Calculated properties

Compound; Space group; Functional; Be–Br nearest-neighbor distance [Å]; Ag–Br nearest-neighbor distance [Å]; Rb–Br nearest-neighbor distance [Å]
RbAgBeBr4; P21/m; r2SCAN+rVV10; 2.17; 2.66; 3.38